Formula  Space group  Functional  Result
SrIn2Ga  P4/nmm  DFT-r2SCAN  average Bader volume per Sr atom 21.0 Å^3; average Bader volume per In atom 31.4 Å^3; average Bader volume per Ga atom 26.7 Å^3
Ti2CuGa  P4/mmm  DFT-r2SCAN  average Bader volume per Ti atom 11.5 Å^3; average Bader volume per Cu atom 17.3 Å^3; average Bader volume per Ga atom 19.3 Å^3
KBaLaBr6  P-31c  r²SCAN+rVV10  average Bader volume per K atom 21.6 Å^3; average Bader volume per Ba atom 29.2 Å^3; average Bader volume per La atom 21.7 Å^3; average Bader volume per Br atom 46.1 Å^3
RuCuZn6  Cmmm  DFT-r2SCAN  average Bader volume per Ru atom 17.5 Å^3; average Bader volume per Cu atom 13.1 Å^3; average Bader volume per Zn atom 12.8 Å^3
SrCo2AsN  Cmcm  DFT-r2SCAN  average Bader volume per Sr atom 15.7 Å^3; average Bader volume per Co atom 12.4 Å^3; average Bader volume per As atom 20.3 Å^3; average Bader volume per N atom 13.1 Å^3
AgAu4Zn2Al  R-3m  DFT-r2SCAN  average Bader volume per Ag atom 15.7 Å^3; average Bader volume per Au atom 21.2 Å^3; average Bader volume per Zn atom 11.7 Å^3; average Bader volume per Al atom 6.2 Å^3
AcIrF7  P21  DFT-r2SCAN  average Bader volume per Ac atom 21.5 Å^3; average Bader volume per Ir atom 12.2 Å^3; average Bader volume per F atom 15.6 Å^3
Y6FeGe2  P-62m  DFT-r2SCAN  average Bader volume per Y atom 19.5 Å^3; average Bader volume per Fe atom 38.6 Å^3; average Bader volume per Ge atom 37.5 Å^3
CaRh6In5  Cmmm  DFT-r2SCAN  average Bader volume per Ca atom 11.2 Å^3; average Bader volume per Rh atom 18.9 Å^3; average Bader volume per In atom 15.5 Å^3
ordered Cd0.5Zn0.5O  P3m1  DFT-r2SCAN  average Bader volume per Cd atom 14.1 Å^3; average Bader volume per Zn atom 11.0 Å^3; average Bader volume per O atom 13.1 Å^3
ThZr2F12  C2/m  DFT-r2SCAN  average Bader volume per Th atom 16.0 Å^3; average Bader volume per Zr atom 9.5 Å^3; average Bader volume per F atom 13.9 Å^3
CsLiSr2I6  R3  r²SCAN+rVV10  average Bader volume per Cs atom 41.1 Å^3; average Bader volume per Li atom 4.8 Å^3; average Bader volume per Sr atom 20.8 Å^3; average Bader volume per I atom 58.6 Å^3